## CuAu3In8 (Pm-3m)
WC results
remark: doubtful: it includes the strain energy of another functional's geometry
mixing energy relative to AuIn₂ and CuIn₂ in the Fm-3m structure: -1.942 meV atom⁻¹